First-principles data

Within r2SCAN, HfTaTc2 (Fm-3m) is found to have a particle elongation (Gibbs–Wulff construction) of 1, a flatness of the equilibrium crystal shape of 1, a largest {hkl} Wulff area fraction of 53 %, a weighted surface energy of the Wulff shape of 2.961 J m-2, an E_f of a 5 nm nanoparticle of -0.179 eV atom⁻¹ and a sphericity of the Wulff shape of 0.97. Within r2SCAN, BaCaSi (Pnma) (temperature: 300, carriers: electrons, doping: 19) is found to have an AMSET peak σS² along the most favourable axis divided by σS² along the least favourable axis at equal n-type doping and 300 K of 2.9, a peak n-type ZT at room temperature with an assumed lattice thermal conductivity of 0.18, an electron deformation potential of 3.6 eV, a high-frequency dielectric constant used as input to AMSET of 14.1 and a low-frequency dielectric constant used as input to AMSET of 30.0. Within r2SCAN, fluorine in an interstitial position in rhombohedral GdScO2 (#166) (remark: with one O atom pushed out of its site) is found to have a relaxation volume Ω_rel of an interstitial fluorine atom of 5.1 Å³. Within r2SCAN, Ca2TiO4 (Pbam) is found to have a G of 80 GPa and a modulus of elasticity in tension of 202 GPa.